[PBEsol+SOC] hexagonal zinc telluride (space group P63mc, no. 186), Ni dopant on a Zn site, 1 out of 18 (remark: doubtful: the moment doesn't fit the electron count, so bands are partly filled on this k-mesh): net spin magnetisation per cell = 1.666 μB, largest local spin magnetic moment μ_spin = 0.877 μB, largest magnitude of the atomic orbital moment μL = 0.089 μB